Calculations on the ordered Hg₀.₆Zn₀.₄Se₀.₂Te₀.₈ (112̄0) surface (space group R3m) (8.8 Å film) with LDA yield an E_vac − E_CBM of 4.14 eV.